Formula, Space group, System, Theory, Remark, Result
Pb7STe6, C2/m, -, DFT-r2SCAN, -, minimum first-shell distance around S 3.061 Å; longest S bond length in the first coordination shell 3.074 Å
monoclinic S8 Sn2 Ti1 V1, P2/m, -, r2SCAN+D3(BJ), -, minimum first-shell distance around S 2.403 Å; longest S bond length in the first coordination shell 2.579 Å
triclinic S1 Te1, P1, at 1 GPa, DFT-PBEsol, doubtful, minimum first-shell distance around S 2.100 Å
Pb2CdSn3S6, C2/m, -, DFT-PBEsol, -, minimum first-shell distance around S 2.608 Å; longest S bond length in the first coordination shell 3.222 Å